DFT results

r2SCAN+U shifted to the HSE06 gap predicts that CrAmCmHfO6 (F-43m) has a refractive index in the long-wavelength limit of 2.64, a high-frequency relative permittivity of 6.94, a real part of the complex refractive index at 589 nm of 0.40, a direct absorption edge (α = 1 μm⁻¹) of 1.52 eV, a calculated absorption edge offset above E_g of 0.13 eV and a direct absorption edge (α = 10 μm⁻¹) of 1.54 eV.
r2SCAN shifted to the HSE06 gap gives Rb2AlPu3O12 (R-3m, no. 166) a refractive index in the long-wavelength limit of 2.18, a high-frequency relative permittivity of 4.76, a real part of the complex refractive index at 589 nm of 2.44, a long-wavelength Δn of 0.188, a double refraction for 589 nm light of 0.487 and a direct absorption edge (α = 1 μm⁻¹) of 2.39 eV.
r2SCAN shifted to the HSE06 gap gives K8Cr4UO18(NO3)2 (P-1, no. 2) a refractive index in the long-wavelength limit of 1.78, a high-frequency relative permittivity of 3.18, a real part of the complex refractive index at 589 nm of 1.83, a long-wavelength Δn of 0.064, a double refraction for 589 nm light of 0.067 and an Abbe coefficient of 25.
r2SCAN+U shifted to the HSE06 gap gives CaMnO2 (R-3m, no. 166) a refractive index in the long-wavelength limit of 1.94, a high-frequency relative permittivity of 3.76, a real part of the complex refractive index at 589 nm of 1.98, a long-wavelength Δn of 0.013, a double refraction for 589 nm light of 0.015 and an Abbe coefficient of 35.
r2SCAN+rVV10 shifted to the HSE06 gap gives C13H22N2O2 (P-1) a refractive index in the long-wavelength limit of 1.62, a high-frequency relative permittivity of 2.63, a real part of the complex refractive index at 589 nm of 1.64, a long-wavelength Δn of 0.098, a double refraction for 589 nm light of 0.104 and an Abbe coefficient of 58.
r2SCAN+U+rVV10 shifted to the HSE06 gap gives CsRb2CoCl5 (I4/mcm, no. 140) a refractive index in the long-wavelength limit of 1.64, a high-frequency relative permittivity of 2.68, a real part of the complex refractive index at 589 nm of 1.66, a long-wavelength Δn of 0.010, a double refraction for 589 nm light of 0.011 and an Abbe coefficient of 46.
r2SCAN+rVV10 shifted to the HSE06 gap predicts that Rb2OsBr4Cl2 (C2/m, no. 12) has a refractive index in the long-wavelength limit of 2.01, a high-frequency relative permittivity of 4.05, a real part of the complex refractive index at 589 nm of 2.18, a long-wavelength Δn of 0.035, a double refraction for 589 nm light of 0.217 and a direct absorption edge (α = 1 μm⁻¹) of 2.04 eV.
r2SCAN shifted to the HSE06 gap gives TlOF (Pnma) a refractive index in the long-wavelength limit of 2.16, a high-frequency relative permittivity of 4.68, a real part of the complex refractive index at 589 nm of 2.42, a long-wavelength Δn of 0.186, a double refraction for 589 nm light of 0.104 and a direct absorption edge (α = 1 μm⁻¹) of 2.16 eV.
r2SCAN+rVV10 shifted to the HSE06 gap gives C10H2Cl4F3NO2 (P-1) a refractive index in the long-wavelength limit of 1.81, a high-frequency relative permittivity of 3.28, a real part of the complex refractive index at 589 nm of 1.88, a long-wavelength Δn of 0.483, a double refraction for 589 nm light of 0.558 and an Abbe coefficient of 14.
r2SCAN+rVV10 shifted to the HSE06 gap gives C13H14FNO2S2Si (P-1, no. 2) a refractive index in the long-wavelength limit of 1.78, a high-frequency relative permittivity of 3.16, a real part of the complex refractive index at 589 nm of 1.83, a long-wavelength Δn of 0.318, a double refraction for 589 nm light of 0.372 and an Abbe coefficient of 18.
r2SCAN+U shifted to the HSE06 gap predicts that CoV3Sb2(PO4)6 (P1) has a refractive index in the long-wavelength limit of 1.92, a high-frequency relative permittivity of 3.68, a real part of the complex refractive index at 589 nm of 1.70, a long-wavelength Δn of 0.099, a double refraction for 589 nm light of 0.170 and a direct absorption edge (α = 1 μm⁻¹) of 1.51 eV.
r2SCAN shifted to the HSE06 gap gives monoclinic InVO4 (C2/m, no. 12) a refractive index in the long-wavelength limit of 1.99, a high-frequency relative permittivity of 3.95, a real part of the complex refractive index at 589 nm of 2.04, a long-wavelength Δn of 0.097, a double refraction for 589 nm light of 0.106 and an Abbe coefficient of 27.